DFT results

Crystal & Space group & System & Theory & Remark & Result \\
\hline
clean CoO(100) surface & - & top Co atom (originally bonded to 5 O) carrying 2 Cl and 1 NH3 (the surface has 2 H on its O atoms), surface unit cell of 1.42 nm² & r2SCAN+rVV10 & - & Bader charge of the Co atom 1.14 e; total Bader charge of the ligands -1.25 e; outward movement of the Co atom 1.77 angstrom; d$_{min}$(Co–surface) 1.88 angstrom; residual coordination number of the Co atom to the surface 1 \\
inverse spinel SnZn$_2$O$_4$ & P4$_1$22 & Co interstitial defect & r²SCAN & the guest may have taken a host atom's site & net atomic charge of Co from Bader analysis, defect charge state +4 1.66 e; net atomic charge of Co from Bader analysis, defect charge state +3 1.48 e; net atomic charge of Co from Bader analysis, defect charge state +2 1.35 e \\
ferroelectric LiTaO3 & R3c & interstitial Co & r²SCAN & this charge state isn't settled & net atomic charge of Co from Bader analysis, defect charge state +6 1.74 e; net atomic charge of Co from Bader analysis, defect charge state +5 1.71 e \\